First-principles data

KNbO6Y2 (No. 12), on the lattice of KLa2NbO6 by HSE06 => mean nearest-neighbour (NN) spacing 2.102 Å, mean first-shell distance at the Y site 2.467 Å
zinc oxide (No. 186), +1% biaxial strain in the (11-20) plane, other dimensions held by HSE06 => mean nearest-neighbour (NN) spacing 1.991 Å, shortest center-to-vertex distance in the Zn coordination polyhedron 1.990 Å, first-shell Zn bond distance (max.) 1.996 Å
manganese hexafluorotitanate (No. 225), +2% uniaxial strain along [111], other dimensions held by HSE06 => mean nearest-neighbour (NN) spacing 1.903 Å, shortest center-to-vertex distance in the Ti coordination polyhedron 1.870 Å, first-shell Ti bond distance (max.) 1.870 Å
2H-tin disulfide, +2.4% shear strain between [0001] and [11-20] by r2SCAN+D3(BJ) => mean nearest-neighbour (NN) spacing 2.565 Å, shortest center-to-vertex distance in the Sn coordination polyhedron 2.565 Å, first-shell Sn bond distance (max.) 2.572 Å
CdSe2Te3Zn4 (No. 160), +2% uniaxial strain along [1-100], other dimensions held by HSE06 => mean nearest-neighbour (NN) spacing 2.587 Å, shortest center-to-vertex distance in the Te coordination polyhedron 2.654 Å, first-shell Te bond distance (max.) 2.820 Å
CuSnSr (No. 194), on the lattice of SrCuGe by r2SCAN => mean nearest-neighbour (NN) spacing 2.721 Å, average distance from the Sn site to its 3 nearest neighbors 2.405 Å
OsSSb (No. 14), on the lattice of FeSbS by r2SCAN => mean nearest-neighbour (NN) spacing 2.332 Å, average distance from the Os site to its 3 nearest neighbors 2.280 Å
BaCu2O2 (I41/amd), +6.75% shear strain between [001] and [100] by r2SCAN => mean nearest-neighbour (NN) spacing 1.986 Å, shortest center-to-vertex distance in the O coordination polyhedron 1.819 Å, first-shell O bond distance (max.) 1.834 Å
FeMn5 (No. 189), +3.38% shear strain between [11-20] and [1-100] by r2SCAN => mean nearest-neighbour (NN) spacing 2.413 Å, shortest center-to-vertex distance in the Fe coordination polyhedron 2.412 Å, first-shell Fe bond distance (max.) 2.492 Å
MgSSe4Zn4 (No. 119), on the lattice of CdZn4SSe4 by HSE06 => mean nearest-neighbour (NN) spacing 2.467 Å, average distance from the Mg site to its 4 nearest neighbors 2.570 Å
ordered Ga0.5In0.5S (No. 160), on the lattice of ScInS2 by HSE06 => mean nearest-neighbour (NN) spacing 2.601 Å, average distance from the Ga site to its 6 nearest neighbors 2.535 Å
Mg2TiO4 (P-3m1), +1.5% shear strain between [1-100] and [0001] by r2SCAN => mean nearest-neighbour (NN) spacing 1.885 Å, shortest center-to-vertex distance in the Mg coordination polyhedron 1.991 Å, first-shell Mg bond distance (max.) 2.225 Å